Calculated properties

karelianite (vanadium sesquioxide) by vdW-DF-cx => density of states within about 0.4 eV of the Fermi level 0.794 states/eV per atom, spin polarisation near the Fermi level 48.71 %, largest spin moment on one atom 1.140 μB; vs experiment: ordered moment 1.2 μB (for V)
La6Zn4AlSi in I4/mmm, No. 139 by DFT (r2SCAN) => density of states within about 0.4 eV of the Fermi level 0.795 states/eV per atom